Simulation summary

At the r²SCAN level, ordered Sn0.5Si4.5C in No. 8 shows a mean distance from C to its 4 nearest neighbours of 1.882 Å.

According to GGA-PBEsol, CSi5 in No. 12 has a mean distance from C to its 4 nearest neighbours of 1.939 Å.

At the GGA-PBE level, Sn2Si2Ge3C in No. 42 shows a mean distance from C to its 4 nearest neighbours of 2.104 Å.